{"compound": "underdense amorphous InGaZnO4 of density 5.53 g/cm³", "system": "Ga atom (neighbours O at 1.83 and 1.86 Å; H at 1.73 Å; nearest metal Zn at 3.00 Å; 1.73 Å from the defect) with the most spin in its sphere at an O vacancy holding one H (charge 0; as H on metal; the missing O was bonded to 1 Ga and 2 Zn; nearest metals Zn at 1.6 Å, Zn at 1.8 Å, Ga at 2.2 Å, Zn at 3.3 Å and Ga at 3.3 Å)", "method": "DFT-r2SCAN", "remark": "a learned potential made the glass; this form is never the stable one in HSE06", "integrated s spin density within the atom's PAW sphere [electrons]": 0.164, "atomic p spin population (PAW sphere) [electrons]": 0.129, "l = 2 spin population in the atom's PAW augmentation sphere [electrons]": 0.000}